## PbSnCd₂PAs₃ [P1]
TPSSh results
remark: doubtful: it includes the strain energy of another functional's geometry
energy relative to the composition-weighted average of Cd₂Sn₂PAs₃ and Cd₂Pb₂PAs₃ in their C2 forms: 0.577 meV/atom